Computed values

1. FrRuCl₂F₄ (P1̄): DFT (LDA) (remark: not the ground state; doubtful: it includes the strain energy of another functional's geometry) energy relative to the composition-weighted average of FrRuF₆ and FrRuCl₆ in their R3̄ forms 7.826 meV atom⁻¹